Calculated properties

Q: What does DFT-r2SCAN give for TaVNbWO8 (Imm2)?
A: The density of electronic states g(E) within roughly 0.4 eV on either side of the Fermi level is 0.311 states/eV per atom.

Q: What does DFT-r2SCAN give for TiNbAl6 (C2/m)?
A: The density of electronic states g(E) within roughly 0.4 eV on either side of the Fermi level is 0.297 states/eV per atom.

Q: What does PW91 give for a neutral C-on-Cl antisite (site 1 of 2) in a sheet of Sc4COCl4 (20-atom cell) (remark: doubtful)?
A: The density of electronic states g(E) within roughly 0.4 eV on either side of the Fermi level is 0.181 states/eV per atom.

Q: What does DFT-r2SCAN give for bcc elemental tantalum?
A: The density of electronic states g(E) within roughly 0.4 eV on either side of the Fermi level is 1.299 states/eV per atom.

Q: What does DFT-PBE give for a zinc atom occupying a gallium lattice site (next to 4 Sb) in AsGa₃Sb₂ (P3m1, no. 156) (1 in every 12 substituted)?
A: The density of electronic states g(E) within roughly 0.4 eV on either side of the Fermi level is 0.140 states/eV per atom.

Task: estimate the MS2 result for a neutral oxygen vacancy defect (6-fold site) in NbO₆RuSr₂ (I4/m, no. 87) (cell size N_atoms = 30).
Answer: density of electronic states g(E) within roughly 0.4 eV on either side of the Fermi level 0.259 states/eV per atom, degree of spin polarisation around E_F -72.10 %, cell spin magnetic moment 2.998 Bohr magnetons and largest atomic spin magnetic moment 1.006 Bohr magnetons

Task: estimate the rVV10 result for TaNb3S8 (P-3m1).
Answer: density of electronic states g(E) within roughly 0.4 eV on either side of the Fermi level 0.544 states/eV per atom, G_VRH 29.62 GPa, polycrystalline Young's modulus (Hill) 73.29 GPa, c11 147.3 GPa, c12 33.44 GPa and c13 14.83 GPa

Task: estimate the DFT-PBEsol result for Cu substituting for Ni in CoNiSi4 (P4/mmm) (1 in 4).
Answer: density of electronic states g(E) within roughly 0.4 eV on either side of the Fermi level 0.183 states/eV per atom

Task: estimate the DFT-PBE result for a substitutional indium impurity in hcp gold (1 in every 36 substituted).
Answer: density of electronic states g(E) within roughly 0.4 eV on either side of the Fermi level 0.290 states/eV per atom

Q: What does revPBE give for palladium diselenide (PdSe₂) (Pa-3, no. 205)?
A: The density of electronic states g(E) within roughly 0.4 eV on either side of the Fermi level is 0.557 states/eV per atom.

Q: What does DFT (LDA) give for Au substituting for Pd in kotulskite (PdTe) (P63/mmc) (1 in 16)?
A: The density of electronic states g(E) within roughly 0.4 eV on either side of the Fermi level is 0.517 states/eV per atom.

Q: What does DFT-r2SCAN give for HfNbS₄ (P-3m1, no. 164)?
A: The density of electronic states g(E) within roughly 0.4 eV on either side of the Fermi level is 0.327 states/eV per atom.

Q: What does DFT-PBE give for Hf2NbC3 (Immm)?
A: The density of electronic states g(E) within roughly 0.4 eV on either side of the Fermi level is 0.245 states/eV per atom.

Q: What does DFT-PBE give for TaW3 (Fm-3m)?
A: The density of electronic states g(E) within roughly 0.4 eV on either side of the Fermi level is 0.392 states/eV per atom.

Q: What does DFT-PBEsol give for a neutral carbon vacancy defect in CN₂Ti₃ (Immm, no. 71) (cell size N_atoms = 30)?
A: The density of electronic states g(E) within roughly 0.4 eV on either side of the Fermi level is 0.351 states/eV per atom.

Q: What does DFT (LDA) give for Fe substituting for Al (next to 6 Al and 6 W) in HfW3Al2C2 (P3m1) (1 in 8)?
A: The density of electronic states g(E) within roughly 0.4 eV on either side of the Fermi level is 0.455 states/eV per atom, the degree of spin polarisation around E_F is -6.29 %, the cell spin magnetic moment is 2.477 Bohr magnetons and the largest atomic spin magnetic moment is 2.280 Bohr magnetons.

Q: What does DFT-PBEsol give for a substitutional scandium impurity (site 2 of 2) in 9R elemental lithium (1 in every 48 substituted)?
A: The density of electronic states g(E) within roughly 0.4 eV on either side of the Fermi level is 0.524 states/eV per atom.

Q: What does RPBE give for a mercury atom occupying an indium lattice site (site 2 of 2) in Al₃CuIn₂O₈ (P1, no. 1) (1 in every 4 substituted)?
A: The density of electronic states g(E) within roughly 0.4 eV on either side of the Fermi level is 0.132 states/eV per atom, the degree of spin polarisation around E_F is -84.10 %, the cell spin magnetic moment is 1.001 Bohr magnetons and the largest atomic spin magnetic moment is 0.361 Bohr magnetons.

Task: estimate the DFT-PBEsol result for neutral antisite beryllium on the gallium sublattice in AlBe₂GaIr₄ (R-3m, no. 166) (cell size N_atoms = 32).
Answer: density of electronic states g(E) within roughly 0.4 eV on either side of the Fermi level 0.399 states/eV per atom

Q: What does DFT-PBE give for SnGe3 (P3m1)?
A: The density of electronic states g(E) within roughly 0.4 eV on either side of the Fermi level is 0.094 states/eV per atom.

Task: estimate the DFT-PBEsol result for a neutral Sn vacancy in Sc3SnC (Pm-3m) (35-atom cell).
Answer: density of electronic states g(E) within roughly 0.4 eV on either side of the Fermi level 0.618 states/eV per atom

Q: What does DFT-PBE give for ordered K₄Sb₀.₅P₂.₅ (Amm2, no. 38)?
A: The density of electronic states g(E) within roughly 0.4 eV on either side of the Fermi level is 0.251 states/eV per atom and the E_mix (ref. K₄Sb₃ and K₄P₃, both Cmcm) is 24.11 meV atom⁻¹.

Task: estimate the WC result for a hafnium atom occupying a zirconium lattice site in AlNZr₂ MAX phase (doped with 25% hafnium).
Answer: density of electronic states g(E) within roughly 0.4 eV on either side of the Fermi level 0.366 states/eV per atom

Q: What does DFT-PBEsol give for ferrous aluminate spinel (remark: doubtful)?
A: The density of electronic states g(E) within roughly 0.4 eV on either side of the Fermi level is 0.395 states/eV per atom.

Task: estimate the rev-vdW-DF2 result for Nb (Im-3m).
Answer: density of electronic states g(E) within roughly 0.4 eV on either side of the Fermi level 1.416 states/eV per atom

Task: estimate the DFT-PBE result for neutral antisite zirconium on the titanium sublattice in N₃Ti₂Zr (P-3m1, no. 164) (cell size N_atoms = 24).
Answer: density of electronic states g(E) within roughly 0.4 eV on either side of the Fermi level 0.378 states/eV per atom

Task: estimate the DFT-PBEsol result for a gold atom occupying a palladium lattice site in ThCr2Si2-type As₂LaPd₂ (1 in every 10 substituted).
Answer: density of electronic states g(E) within roughly 0.4 eV on either side of the Fermi level 0.354 states/eV per atom

Q: What does DFT-PBEsol give for a cobalt atom occupying a platinum lattice site in Ir₆Pt (Immm, no. 71) (doped with 14.3% cobalt)?
A: The density of electronic states g(E) within roughly 0.4 eV on either side of the Fermi level is 1.008 states/eV per atom, the degree of spin polarisation around E_F is -0.33 % and the largest atomic spin magnetic moment is 1.451 Bohr magnetons.

Q: What does r2SCAN+rVV10 give for a neutral tantalum vacancy defect in ordered Ta₀.₅Nb₀.₅N (Imm2, no. 44) (cell size N_atoms = 32)?
A: The density of electronic states g(E) within roughly 0.4 eV on either side of the Fermi level is 0.194 states/eV per atom.

Task: estimate the PBE+D3(BJ) result for a neutral molybdenum vacancy defect (site 2 of 2) in Mo₂S₈TaW (Pmm2, no. 25) (cell size N_atoms = 24).
Answer: density of electronic states g(E) within roughly 0.4 eV on either side of the Fermi level 0.589 states/eV per atom

Task: estimate the r2SCAN+rVV10 result for Cl substituting for B (next to 6 Cr and 3 Ti) in TiCrB (P-62m) (16.7% Cl).
Answer: density of electronic states g(E) within roughly 0.4 eV on either side of the Fermi level 0.457 states/eV per atom, degree of spin polarisation around E_F -25.82 %, cell spin magnetic moment 7.599 Bohr magnetons and largest atomic spin magnetic moment 1.638 Bohr magnetons

Task: estimate the DFT-r2SCAN result for Bi substituting for Ta in 1T-TaS2 (P-3m1) (11.1% Bi) (remark: doubtful: the cells may differ in a second way, such as a distortion that only some of them made, so their differences needn't come from the stated change).
Answer: density of electronic states g(E) within roughly 0.4 eV on either side of the Fermi level 0.298 states/eV per atom